formula & symmetry & functional & result \\
\hline
BaB₂C₂ & I4/mcm, No. 140 & DFT-LDA & calculated band-gap energy 0.0 eV \\
FeZn₂Cu & P4/mmm, No. 123 & PET-OMat-S (machine-learned potential) & c44 70.61 GPa; Poisson's ratio (Hill) 0.337; longitudinal sound speed in the polycrystalline material 4.572 km s⁻¹; speed of sound (shear waves, polycrystal) 2.268 km s⁻¹; elastic-constant Debye temperature T_D 324.3 K \\
In₂SSe₂ & I4₁md, No. 109 & r2SCAN meta-GGA & hole eff. mass (directional harmonic avg.) 0.523 mₑ \\
barium polonide & Fm-3m, No. 225 & HSE06 hybrid DFT & calculated band-gap energy 2.1 eV \\